monoclinic Mo₂S₃Se (C2/m), free-standing 2D crystal, 2 layers thick
functional: DFT-LDA
calculated smallest direct gap: 1.611 eV

(112̄0)-oriented wurtzite indium antimonide surface, 4.6 Å thick film
functional: r²SCAN
calculated smallest direct gap: 1.611 eV
observed: bulk InSb (zincblende, F-43m): band gap 0.18 eV (298 K)

AlGaO₃, film, in (100) orientation,, film thickness ~12 Å, plane indexed on the ordered lattice, In replacing the outermost Al atoms
functional: HSE06@PBE
calculated smallest direct gap: 3.816 eV

1T-HfS2 (P-3m1), sheet, 4 layers
functional: r²SCAN+D3(BJ)
calculated smallest direct gap: 2.274 eV